Simulation summary

Calculations on Ca2NSbSr (P4/mmm, #123) with mBEEF yield a cell volume per atom of 25 Å³ per atom.
Calculations on GeMoSi3W (P4/mmm, #123) with DFT-HSE06 yield a cell volume per atom of 14 Å³ per atom.